formula & symmetry & functional & remark & total magnetic moment per atom [Bohr magnetons per atom] \\
\hline
monoclinic PdTa₂O₇ & C2/c & r2SCAN+rVV10 & - & 0.0 \\
rhombohedral Sr₃Pm₃TlSnN₂ & R3̄m & r2SCAN+rVV10 & 4f moments left out & 0.0 \\
orthorhombic VCrGe₂ & Cmmm & r2SCAN & - & 0.3 \\
tetragonal LuNbGe & P4/nmm & r2SCAN & the magnetic order is undecided & 0.2 \\
rhombohedral Ba₃Sn₃Bi₄ & R3̄m & r2SCAN & - & 0.0 \\
akimotoite (MgSiO3) & R-3 & r2SCAN & - & 0.0 \\
monoclinic K₅NaHg₃PbSn₂ & C2/m & r2SCAN+rVV10 & - & 0.0 \\
orthorhombic NbCu₄ & Immm & r2SCAN & - & 0.0 \\
tetragonal FeTiSnO₆ & P4₂nm & r2SCAN+U+rVV10 & - & 0.4 \\
FeCuC & C2/m & r2SCAN & the magnetic order is undecided & 0.9 \\
CrRu3 & P63/mmc & r2SCAN & - & 0.2 \\
monoclinic SnOS & P2₁/c & r2SCAN+rVV10 & - & 0.0 \\
tetragonal RbNaLaTaO₅ & P4/nmm & r2SCANh & - & 0.0 \\
hexagonal CuTi₄N₃ & P6₃/mmc & r2SCAN & - & 0.0 \\
rhombohedral La₂ZrO₅ & R3m & r2SCAN & - & 0.0 \\
LaZr3N5 & R3m & r2SCAN & - & 0.0 \\
trigonal YHfSnN₃ & P3m1 & r2SCAN+rVV10 & - & 0.0 \\
BiAl2O5 & P21/m & r2SCAN+rVV10 & - & 0.0 \\
tetragonal LiTmTa₅ & P4mm & r2SCAN & 4f moments left out & 0.0 \\
Fe4Os & I4/mmm & r2SCAN & - & 0.0 \\
monoclinic Ca₂AgTaO₆ & P2₁/m & r2SCAN & - & 0.0 \\
hexagonal FrHgSb & P6₃/mmc & r2SCAN+rVV10 & - & 0.0 \\
orthorhombic BaHfAl & Pmmn & PBEsol & - & 0.0 \\
tetragonal Mo₃GeSi₅ & P4̄m2 & r2SCAN & - & 0.0 \\
Ba3Ca2O5 & R-3m & r2SCAN & - & 0.0 \\
orthorhombic CaTiVCoCu & Imm2 & r2SCAN & - & 0.2 \\
triclinic Ni₇Fe₂₂O₄₀ & P1̄ & r2SCAN+U & - & 0.3 \\
Cr2W2O9 & R-3c & r2SCAN & - & 0.0 \\
monoclinic AlVO₂(BO₃) & Cc & r2SCAN+U & the magnetic order is undecided & 0.1 \\
tetragonal FeCoAl₃ & P4mm & r2SCAN & the magnetic order is undecided & 0.0 \\
Li3NbO4 & I-43m & r2SCAN & - & 0.0 \\
Li5BO4 & Pbca & r2SCAN & - & 0.0 \\